Relaxed structures from a DFT study of interstitial O near the interface of SiO2 on Si3N4

They can include metastable forms and reference structures, such as a clean host or a free molecule. Learned potentials proposed many of the starting structures, and made any amorphous part.

A periodic cell (H11N81O76Si97, charge +1, net moment 1 μB), relaxed in HSE06:
265
Lattice="11.3 0 0 0 11.3 0 0.0291 0.0511 25.4063" pbc="T T T"
O 6.216 10.083 0.136
Si 6.884 8.59 0.223
Si 3.208 9.527 0.199
O 9.012 5.898 0.338
N 1.792 6.405 0.327
O 10.583 10.569 0.27
N 10.715 7.842 0.419
Si 9.683 2.251 0.601
O 5.048 5.881 0.772
N 4.201 8.261 0.762
N 1.686 9.193 0.841
O 11.131 2.935 0.878
Si 1.183 2.009 1.011
Si 6.188 4.762 1.047
O 3.757 10.942 0.965
N 8.367 3.1 1.224
Si 3.524 3.825 1.329
Si 5.57 10.871 1.34
Si 10.013 6.587 1.403
N 6.35 0.98 1.628
O 2.571 2.547 1.62
N 9.334 0.871 1.74
N 5.146 3.49 1.687
N 6.635 7.939 1.815
Si 10.667 11.123 1.827
Si 7.864 1.597 2.02
N 11.206 5.471 1.996
Si 1.534 6.072 1.954
N 0.74 0.859 2.18
Si 5.021 8.295 2.328
N 2.759 4.938 2.373
N 7.161 5.26 2.396
Si 1.215 9.093 2.526
Si 5.613 2.176 2.701
N 5.082 9.968 2.739
Si 8.113 3.883 2.752
N 10.936 9.742 2.795
Si 3.585 10.79 2.766
Si 7.413 6.895 2.95
N 9.163 7.103 2.886
H 10.184 9.064 2.863
N 4.093 1.097 2.95
N 1.448 7.486 3.043
N 7.195 2.531 3.344
Si 10.999 4.616 3.471
H 3.634 6.796 3.482
N 2.279 10.059 3.491
N 0.9 3.417 3.731
N 9.517 3.851 3.746
N 4.399 7.428 3.666
Si 0.757 1.682 3.794
Si 2.382 4.259 3.913
N 4.602 1.676 4.056
H 9.808 1.937 4.101
N 10.507 1.274 4.409
Si 9.66 6.724 4.533
N 11.164 5.997 4.647
N 6.815 7.371 4.559
N 2.433 5.717 4.738
Si 1.332 6.933 4.724
N 2.059 1.103 4.823
N 8.441 5.57 5.101
Si 1.894 10.691 5.094
H 7.405 2.463 5.198
N 3.264 3.568 5.203
Si 5.237 7.196 5.158
Si 3.459 1.948 5.382
Si 9.016 4.031 5.457
N 0.327 10.437 5.665
Si 10.283 0.334 5.768
N 9.257 7.803 5.826
Si 7.783 6.864 5.912
N 8.032 2.733 5.96
Si 3.256 5.07 6.041
N 4.85 5.674 6.032
N 1.838 7.727 6.209
N 3.078 10.157 6.229
N 8.913 10.715 6.267
H 10.838 5.001 6.369
N 5.055 8.285 6.534
H 5.524 10.717 6.46
N 10.164 4.3 6.65
Si 3.35 8.532 6.795
N 4.118 1.549 6.873
Si 9.281 9.112 6.88
Si 4.252 11.134 7.044
N 10.742 0.882 7.297
N 2.233 5.234 7.424
Si 5.788 5.289 7.443
N 6.997 6.571 7.383
Si 0.347 10.663 7.378
Si 7.455 2.502 7.563
N 6.057 3.563 7.692
N 7.681 9.182 7.716
Si 1.787 6.854 7.772
Si 6.32 8.15 7.848
Si 7.967 10.919 7.753
N 6.775 0.889 7.937
N 10.742 9.311 7.938
N 1.626 0.223 8.146
Si 4.678 2.6 8.204
Si 10.248 3.805 8.248
N 0.589 3.176 8.278
N 3.147 7.734 8.328
Si 0.524 1.512 8.422
N 8.922 2.723 8.501
Si 1.937 4.104 8.675
N 4.892 5.577 8.845
N 4.196 10.83 8.753
N 3.268 3.168 8.959
N 0.546 6.995 8.959
N 8.871 11.177 9.185
Si 5.645 0.382 9.27
Si 0.198 8.646 9.314
Si 4.28 7.045 9.444
N 5.611 8.163 9.456
Si 2.566 10.986 9.462
Si 9.392 1.476 9.59
N 10.202 4.881 9.579
H 5.254 5.028 9.615
N 5.067 1.861 9.772
N 1.653 9.574 9.874
N 11.071 1.28 9.969
H 9.341 4.869 10.104
N 1.669 4.867 10.194
Si 0.211 5.774 10.216
N 6.468 10.652 10.297
Si 3.532 2.319 10.47
N 2.375 1.017 10.679
Si 8.048 11.187 10.681
Si 5.858 9.149 10.848
N 10.866 8.716 10.9
N 8.423 1.587 10.98
N 3.841 6.511 11.029
H 8.772 7.063 11.036
Si 0.622 0.875 11.383
Si 2.9 5.045 11.371
Si 1.142 9.23 11.474
N 3.632 3.497 11.749
N 11.134 6.283 11.844
Si 9.938 7.566 11.774
O 7.038 8.756 11.922
N 4.458 9.185 11.907
N 8.694 10.773 12.236
Si 3.743 7.654 12.317
N 0.927 10.695 12.279
N 2.014 8.033 12.394
Si 9.062 1.187 12.496
N 10.766 1.612 12.595
O 2.209 5.449 12.793
O 5.584 4.753 12.933
Si 1.123 6.641 12.936
Si 7.427 9.95 13.002
N 6.077 11.074 13.029
Si 4.511 3.554 13.278
N 9.584 8.19 13.322
Si 4.601 10.252 13.314
H 10.148 9.008 13.522
O 3.253 11.133 13.509
O 5.389 2.254 13.597
O 8.02 1.655 13.671
N 4.637 7.069 13.747
Si 1.693 10.761 13.797
Si 5.992 5.98 13.909
O 7.436 6.769 13.885
Si 6.49 1.157 13.957
Si 0.103 1.896 14.134
O 1.179 3.088 14.19
O 0.803 6.907 14.51
Si 8.39 7.953 14.521
O 0.912 0.58 14.62
O 3.586 3.754 14.634
N 7.555 9.455 14.648
O 1.507 9.441 14.673
N 4.835 9.556 14.894
O 10.241 2.168 15.199
Si 4.499 7.929 15.241
O 6.182 5.176 15.313
Si 2.229 3.293 15.422
Si 1.512 8.036 15.45
O 6.376 0.539 15.467
Si 6.274 10.2 15.624
O 3.029 7.638 15.821
O 9.095 7.761 15.956
O 2.415 1.876 16.242
O 5.607 7.404 16.328
O 1.501 4.358 16.452
Si 6.311 5.976 16.706
Si 10.232 1.975 16.795
O 10.479 5.785 16.828
O 0.797 8.249 16.871
O 8.754 1.502 17.163
Si 9.279 6.785 17.225
O 6.162 9.959 17.233
O 0.087 0.963 17.268
O 7.8 6.106 17.331
Si 1.691 0.894 17.366
Si 0.183 4.652 17.389
O 10.549 3.356 17.532
O 1.965 10.572 17.479
O 5.462 5.118 17.737
Si 1.217 9.248 18.085
O 4.695 2.773 18.349
Si 7.975 1.766 18.54
O 7.286 3.232 18.558
O 9.647 7.506 18.644
Si 5.837 10.755 18.609
O 4.381 0.141 18.742
O 6.836 0.685 18.726
O 2.273 1.561 18.725
Si 5.813 3.89 18.706
O 11.103 9.69 18.746
O 0.584 5.068 18.883
Si 3.841 1.625 19.106
O 2.103 8.372 19.157
Si 9.971 8.833 19.524
O 9.045 1.488 19.712
O 8.564 9.582 19.758
O 6.032 9.817 19.925
O 5.761 4.59 20.158
O 3.859 6.534 20.174
Si 2.517 7.427 20.42
Si 0.75 4.936 20.474
O 3.952 2.091 20.648
O 1.851 3.777 20.711
Si 7.371 9.831 20.836
O 1.334 6.404 20.895
Si 4.857 5.582 21.048
O 10.581 8.71 21.038
Si 8.962 0.968 21.237
O 10.673 4.513 21.277
Si 3.157 3.216 21.479
O 7.661 11.304 21.497
O 10.228 11.333 21.613
O 2.88 8.41 21.672
O 4.004 4.522 21.938
O 8.971 2.38 22.04
O 5.808 6.502 21.959
O 7.285 8.686 21.987
Si 10.814 9.919 22.114
Si 10.067 3.514 22.436
O 1.097 10.207 22.355
O 2.698 2.42 22.787
Si 6.846 7.366 22.827
Si 2.163 9.133 22.898
O 11.307 2.633 22.967
O 8.125 6.454 23.24
O 10.119 9.406 23.481
Si 1.432 2.876 23.639
O 9.38 4.302 23.684
O 1.478 4.553 23.738
O 1.281 8.071 23.759
O 3.692 6.493 23.982
O 3.223 9.743 23.997
Si 8.368 5.336 24.4
N 6.158 7.741 24.366
H 9.583 1.806 24.643
Si 2.557 5.448 24.557
O 1.538 1.814 24.869
O 6.954 4.737 24.976
Si 4.758 7.078 25.076
Si 9.976 9.261 25.071
O 3.396 4.223 25.188
Si 1.055 7.907 25.342
O 8.446 8.964 25.402

A periodic cell (H11N81O76Si97), relaxed in HSE06:
265
Lattice="11.3 0 0 0 11.3 0 0.0291 0.0511 25.4063" pbc="T T T"
Si 3.307 9.608 0.08
O 6.495 10.131 0.106
Si 6.933 8.577 0.219
O 9.064 5.901 0.34
N 1.838 6.471 0.343
O 10.502 10.599 0.344
N 4.022 11.147 0.367
N 10.792 7.889 0.468
Si 9.631 2.251 0.695
N 4.246 8.3 0.716
O 5.044 5.873 0.765
N 1.785 9.296 0.814
O 11.077 2.953 0.921
Si 1.167 2.063 1.109
Si 6.174 4.757 1.087
Si 5.568 10.941 1.108
N 8.305 3.1 1.307
Si 3.503 3.888 1.378
Si 10.043 6.63 1.406
O 3.329 0.425 1.493
N 6.27 1.034 1.663
N 9.266 0.876 1.843
O 2.481 2.701 1.794
N 5.105 3.504 1.765
N 6.632 7.979 1.822
Si 10.639 11.157 1.901
N 11.242 5.536 2.017
Si 1.562 6.171 1.975
Si 7.783 1.604 2.096
N 0.659 0.94 2.263
Si 5.016 8.425 2.292
N 2.783 5.054 2.381
N 7.138 5.289 2.428
Si 1.383 9.244 2.542
N 5.055 10.107 2.563
Si 5.539 2.156 2.779
Si 8.061 3.905 2.816
N 11.051 9.792 2.834
Si 7.401 6.936 2.946
N 9.159 7.13 2.881
H 10.364 9.047 2.877
Si 3.757 11.122 2.999
N 1.513 7.591 3.061
N 7.106 2.556 3.433
Si 10.995 4.67 3.481
H 3.591 7 3.466
N 2.409 10.205 3.571
N 4.415 7.548 3.658
N 4.391 1.283 3.782
N 0.879 3.481 3.79
N 9.507 3.889 3.753
Si 0.705 1.748 3.863
Si 2.391 4.287 3.863
H 9.725 1.919 4.12
N 10.461 1.335 4.48
Si 9.655 6.768 4.527
N 11.165 6.064 4.646
N 6.822 7.409 4.563
N 2.411 5.714 4.75
Si 1.352 6.974 4.718
N 1.968 1.181 4.921
N 3.427 3.569 5.022
N 8.444 5.6 5.109
Si 5.237 7.248 5.138
Si 1.879 10.752 5.127
Si 3.525 1.912 5.173
H 7.425 2.499 5.214
Si 9.032 4.067 5.467
N 0.309 10.456 5.691
Si 10.271 0.353 5.801
N 9.249 7.832 5.831
Si 7.779 6.889 5.912
N 8.06 2.762 5.976
Si 3.307 5.035 5.973
N 4.87 5.708 6.012
N 1.859 7.742 6.215
N 3.058 10.186 6.272
N 8.906 10.726 6.281
H 10.84 5.058 6.387
H 5.534 10.718 6.446
N 5.058 8.314 6.539
N 4.158 1.577 6.745
N 10.17 4.353 6.666
Si 3.353 8.562 6.803
Si 9.279 9.126 6.891
Si 4.264 11.172 7.004
N 10.716 0.884 7.342
N 2.285 5.205 7.384
Si 5.793 5.309 7.423
N 7 6.593 7.387
Si 0.338 10.672 7.397
Si 7.464 2.527 7.563
N 6.06 3.58 7.664
Si 1.831 6.828 7.741
N 7.68 9.198 7.734
Si 6.318 8.168 7.842
Si 7.966 10.931 7.756
N 6.788 0.908 7.933
N 10.741 9.313 7.953
Si 4.677 2.591 8.123
N 1.62 0.238 8.155
N 0.586 3.189 8.275
Si 10.25 3.826 8.251
N 3.167 7.723 8.328
Si 0.528 1.528 8.425
N 8.925 2.747 8.517
Si 1.956 4.098 8.639
N 4.206 10.871 8.725
N 4.906 5.575 8.84
N 3.264 3.129 8.91
N 0.579 6.977 8.933
N 8.871 11.187 9.191
Si 5.655 0.403 9.252
Si 0.226 8.627 9.295
Si 4.297 7.042 9.439
Si 2.581 10.993 9.443
N 5.615 8.173 9.457
Si 9.403 1.483 9.585
N 10.212 4.895 9.588
H 5.28 5.016 9.597
N 5.088 1.888 9.732
N 1.678 9.569 9.859
N 11.083 1.297 9.979
H 9.387 4.826 10.163
N 1.702 4.864 10.168
Si 0.242 5.77 10.197
N 6.462 10.673 10.303
Si 3.551 2.317 10.431
N 2.397 1.013 10.677
Si 8.047 11.201 10.68
Si 5.868 9.158 10.84
N 10.895 8.697 10.887
N 8.435 1.596 10.983
N 3.868 6.504 11.029
H 8.79 7.055 11.033
Si 2.925 5.038 11.35
Si 0.643 0.872 11.374
Si 1.166 9.222 11.456
N 3.65 3.488 11.725
N 11.159 6.269 11.832
Si 9.963 7.552 11.761
O 7.052 8.758 11.912
N 4.475 9.176 11.913
N 8.702 10.774 12.232
Si 3.762 7.645 12.313
N 0.949 10.685 12.267
N 2.034 8.023 12.384
Si 9.074 1.184 12.493
N 10.78 1.593 12.595
O 2.23 5.432 12.776
O 5.586 4.74 12.937
Si 1.147 6.626 12.918
Si 7.442 9.944 12.997
N 6.089 11.063 13.037
Si 4.511 3.537 13.263
N 9.599 8.174 13.314
Si 4.618 10.238 13.317
H 10.169 8.986 13.522
O 3.271 11.121 13.514
O 5.394 2.242 13.596
O 8.025 1.653 13.667
N 4.644 7.057 13.753
Si 1.711 10.743 13.783
Si 5.997 5.967 13.908
O 7.442 6.756 13.876
Si 6.5 1.149 13.956
Si 0.105 1.858 14.136
O 1.157 3.07 14.216
O 0.824 6.884 14.494
Si 8.402 7.937 14.511
O 0.936 0.556 14.618
O 3.577 3.725 14.62
N 7.571 9.442 14.645
O 1.523 9.42 14.654
N 4.851 9.542 14.901
O 10.223 2.075 15.19
Si 4.507 7.916 15.248
O 6.194 5.163 15.311
Si 2.23 3.265 15.427
Si 1.518 8.019 15.434
O 6.39 0.53 15.468
Si 6.291 10.19 15.625
O 3.033 7.632 15.827
O 9.1 7.733 15.949
O 2.425 1.849 16.248
O 5.606 7.38 16.341
O 1.505 4.327 16.463
Si 6.316 5.952 16.711
Si 10.226 1.915 16.788
O 10.49 5.768 16.831
O 0.774 8.24 16.837
O 8.76 1.425 17.183
Si 9.286 6.764 17.225
O 6.183 9.95 17.235
O 0.101 0.938 17.278
O 7.806 6.087 17.334
Si 1.705 0.861 17.372
Si 0.17 4.607 17.381
O 10.51 3.327 17.47
O 1.973 10.536 17.478
O 5.471 5.077 17.732
Si 1.222 9.205 18.071
O 4.702 2.741 18.388
O 7.3 3.201 18.531
Si 7.984 1.734 18.554
O 9.656 7.481 18.643
Si 5.849 10.727 18.622
O 2.284 1.524 18.732
Si 5.829 3.858 18.714
O 4.39 0.107 18.752
O 6.836 0.666 18.756
O 11.126 9.646 18.767
O 0.548 4.959 18.891
Si 3.847 1.587 19.136
O 2.115 8.282 19.09
Si 9.978 8.802 19.539
O 9.049 1.486 19.734
O 8.572 9.562 19.738
O 6.047 9.784 19.929
O 3.861 6.443 20.126
O 5.805 4.562 20.161
Si 2.514 7.334 20.361
Si 0.737 4.856 20.483
O 3.94 2.031 20.683
O 1.856 3.718 20.722
O 1.318 6.336 20.844
Si 7.392 9.794 20.839
Si 4.873 5.544 21.043
O 10.554 8.673 21.062
Si 8.986 0.936 21.253
O 10.673 4.447 21.304
Si 3.157 3.174 21.511
O 7.689 11.264 21.502
O 2.86 8.306 21.602
O 10.263 11.304 21.583
O 4.026 4.478 21.925
O 5.804 6.493 21.942
O 7.318 8.64 21.973
O 8.999 2.326 22.084
Si 10.84 9.896 22.119
O 1.135 10.144 22.283
Si 10.079 3.472 22.495
O 2.696 2.422 22.838
Si 6.854 7.334 22.834
Si 2.169 9.036 22.838
O 0.028 2.622 23.048
O 8.12 6.399 23.232
O 10.169 9.461 23.516
Si 1.454 2.909 23.715
O 9.373 4.27 23.717
O 1.485 4.588 23.752
O 1.249 8.054 23.752
O 3.295 9.564 23.86
O 3.717 6.473 23.978
Si 8.378 5.325 24.433
N 6.18 7.729 24.362
Si 2.563 5.477 24.589
H 9.511 1.799 24.74
O 1.579 1.901 24.975
O 6.97 4.731 25.024
Si 4.773 7.087 25.077
Si 10.004 9.263 25.106
O 3.363 4.219 25.224
Si 1.125 7.986 25.364
O 8.518 8.757 25.356

A periodic cell (H11N81O76Si97, charge -2), relaxed in HSE06:
265
Lattice="11.3 0 0 0 11.3 0 0.0291 0.0511 25.4063" pbc="T T T"
O 6.254 10.207 0.214
O 9.046 5.94 0.306
N 1.702 6.525 0.311
Si 6.822 8.69 0.259
Si 3.192 9.741 0.375
O 10.425 10.654 0.375
N 10.664 7.935 0.46
O 5.103 5.932 0.674
Si 9.563 2.253 0.766
N 4.168 8.355 0.817
Si 6.201 4.731 0.891
N 1.637 9.292 0.909
O 11.015 2.955 0.988
Si 1.126 2.069 1.076
N 3.738 11.13 1.189
N 8.217 3.107 1.301
N 5.236 3.4 1.256
Si 3.575 3.861 1.412
Si 9.995 6.63 1.421
Si 5.466 10.936 1.399
O 2.558 2.552 1.572
N 6.168 1.05 1.816
N 6.621 7.997 1.829
N 9.184 0.91 1.93
Si 1.478 6.143 1.937
Si 10.569 11.177 1.944
N 11.166 5.513 1.994
N 0.646 0.907 2.235
Si 7.656 1.651 2.168
N 2.641 5.032 2.285
N 7.114 5.308 2.314
Si 5.007 8.389 2.382
Si 1.254 9.188 2.607
Si 5.324 2.369 2.786
Si 8.002 3.94 2.806
Si 7.371 6.907 2.915
N 9.132 7.098 2.91
N 10.935 9.795 2.882
N 5.159 10.001 2.87
H 10.22 9.084 2.979
Si 3.731 10.998 3.001
N 1.421 7.537 3.082
O 4.12 3.558 3.233
Si 11.052 4.551 3.426
H 3.686 6.727 3.383
N 6.978 2.681 3.46
N 2.34 10.132 3.564
N 0.988 3.399 3.702
N 9.519 3.817 3.7
N 4.391 7.4 3.658
N 4.26 1.172 3.794
Si 2.639 4.152 3.827
Si 0.723 1.699 3.857
H 9.697 1.696 3.996
N 10.469 1.285 4.492
Si 9.674 6.644 4.521
N 11.189 5.929 4.642
N 6.795 7.286 4.575
N 2.517 5.625 4.72
Si 1.388 6.83 4.695
N 1.879 1.063 4.988
N 8.451 5.481 5.104
Si 5.203 7.091 5.138
Si 1.847 10.656 5.132
Si 3.441 1.796 5.229
H 7.368 2.48 5.182
N 3.118 3.401 5.441
Si 9.052 3.937 5.412
N 0.279 10.332 5.715
Si 10.274 0.269 5.787
N 9.249 7.712 5.844
Si 7.773 6.768 5.896
N 8.036 2.668 5.951
N 4.823 5.579 6.043
Si 3.215 4.933 6.063
N 1.836 7.637 6.216
H 10.911 4.852 6.316
N 3.042 10.078 6.277
N 8.904 10.637 6.28
N 5.032 8.178 6.546
H 5.545 10.535 6.524
N 10.194 4.205 6.626
N 4.171 1.41 6.778
Si 3.33 8.453 6.784
Si 9.27 9.027 6.875
Si 4.265 11.03 7.018
N 10.703 0.803 7.342
Si 5.767 5.21 7.424
N 6.992 6.487 7.386
Si 0.318 10.588 7.405
Si 7.443 2.443 7.533
N 2.196 5.198 7.459
N 6.037 3.485 7.674
N 7.671 9.107 7.733
Si 7.956 10.84 7.744
Si 1.774 6.805 7.774
Si 6.307 8.067 7.819
N 6.783 0.82 7.939
N 10.716 9.242 7.987
Si 4.638 2.494 8.087
N 1.603 0.155 8.168
Si 10.238 3.747 8.228
N 0.565 3.11 8.316
Si 0.515 1.448 8.417
N 3.128 7.688 8.352
N 8.903 2.677 8.503
Si 1.922 4.039 8.655
N 4.192 10.769 8.762
N 3.247 3.079 8.903
N 4.888 5.509 8.852
N 0.554 6.95 9.006
Si 5.638 0.333 9.245
N 8.859 11.113 9.189
Si 0.196 8.592 9.339
Si 4.273 6.984 9.424
N 5.61 8.098 9.457
Si 2.574 10.93 9.452
Si 9.389 1.416 9.561
N 10.204 4.818 9.58
H 5.255 4.956 9.616
N 5.06 1.814 9.726
N 1.652 9.529 9.903
N 11.063 1.217 9.98
H 9.292 4.959 9.987
N 1.66 4.783 10.209
Si 0.214 5.709 10.218
N 6.453 10.615 10.311
Si 3.542 2.272 10.418
N 2.382 0.971 10.688
Si 8.038 11.144 10.669
Si 5.853 9.101 10.821
N 10.871 8.672 10.939
N 8.427 1.538 10.972
N 3.834 6.467 11.031
H 8.779 7.013 11.075
Si 0.639 0.832 11.367
Si 2.897 5 11.358
Si 1.145 9.193 11.492
N 3.656 3.461 11.721
Si 9.957 7.514 11.797
N 11.145 6.228 11.868
O 7.021 8.712 11.93
N 4.456 9.146 11.907
N 8.69 10.726 12.235
Si 3.745 7.613 12.306
N 0.926 10.659 12.302
N 2.023 8 12.424
Si 9.072 1.139 12.477
N 10.771 1.569 12.601
O 2.225 5.408 12.8
O 5.616 4.724 12.942
Si 1.138 6.601 12.948
Si 7.415 9.915 12.989
N 6.072 11.045 13.029
Si 4.527 3.524 13.241
N 9.6 8.15 13.348
Si 4.596 10.223 13.294
H 10.143 8.99 13.511
O 3.256 11.113 13.517
O 5.409 2.232 13.583
O 8.037 1.613 13.668
N 4.654 7.036 13.748
Si 1.696 10.741 13.806
Si 6.502 1.129 13.939
Si 6.006 5.952 13.919
O 7.454 6.742 13.917
Si 0.116 1.876 14.124
O 1.203 3.062 14.165
O 0.828 6.883 14.533
Si 8.398 7.944 14.539
O 0.923 0.565 14.637
O 3.609 3.728 14.611
N 7.548 9.436 14.648
O 1.524 9.428 14.702
N 4.831 9.536 14.884
O 10.278 2.202 15.202
Si 4.516 7.909 15.23
O 6.196 5.158 15.333
Si 2.243 3.296 15.396
O 6.377 0.527 15.457
Si 1.536 8.019 15.468
Si 6.261 10.19 15.615
O 3.054 7.61 15.827
O 9.094 7.785 15.989
O 2.41 1.9 16.258
O 5.64 7.408 16.315
O 1.522 4.394 16.4
Si 6.332 5.98 16.714
Si 10.256 2.033 16.8
O 10.5 5.826 16.854
O 0.849 8.249 16.904
O 8.753 1.623 17.14
O 6.119 9.977 17.228
O 0.081 0.992 17.284
O 7.821 6.111 17.345
Si 9.293 6.816 17.264
Si 1.688 0.923 17.39
Si 0.238 4.704 17.385
O 10.613 3.403 17.538
O 1.963 10.604 17.497
O 5.458 5.158 17.749
Si 1.235 9.271 18.119
O 4.671 2.841 18.409
Si 7.973 1.829 18.529
O 6.842 0.732 18.64
O 7.265 3.284 18.591
Si 5.829 10.81 18.595
O 2.262 1.601 18.746
O 9.649 7.54 18.681
O 11.104 9.703 18.745
O 4.382 0.213 18.752
Si 5.796 3.954 18.757
O 0.696 5.131 18.852
Si 3.824 1.682 19.161
O 2.134 8.449 19.21
Si 9.975 8.879 19.572
O 9.054 1.525 19.675
O 8.561 9.627 19.759
O 6.039 9.895 19.913
O 5.764 4.687 20.18
O 3.86 6.62 20.259
Si 0.8 5.007 20.464
Si 2.527 7.527 20.515
O 3.932 2.126 20.703
O 1.915 3.867 20.709
Si 7.372 9.909 20.844
O 1.326 6.489 20.898
Si 4.871 5.662 21.12
O 10.584 8.795 21.079
Si 8.979 1.048 21.224
O 10.69 4.57 21.172
O 7.659 0.103 21.456
O 10.23 0.102 21.588
Si 3.165 3.277 21.554
O 2.859 8.517 21.754
O 8.984 2.479 21.976
O 4.051 4.563 21.98
O 5.844 6.584 21.981
O 7.256 8.795 21.993
Si 10.831 10.014 22.168
Si 10.094 3.608 22.384
O 1.111 10.324 22.358
O 2.672 2.501 22.846
O 0.027 2.728 22.891
Si 6.83 7.49 22.89
Si 2.162 9.268 23.009
O 8.162 6.637 23.237
O 10.115 9.561 23.528
O 9.418 4.459 23.566
Si 1.398 2.99 23.697
O 1.436 4.665 23.707
O 1.201 8.237 23.798
O 3.627 6.588 24.004
O 3.183 9.873 24.113
Si 8.413 5.462 24.346
N 6.084 7.877 24.366
Si 2.502 5.534 24.618
H 9.488 1.827 24.79
O 7.019 4.818 24.832
O 1.365 1.911 24.889
Si 4.697 7.184 25.109
Si 9.911 9.335 25.126
O 3.265 4.287 25.239
O 8.384 8.955 25.308
Si 1.016 8.047 25.396
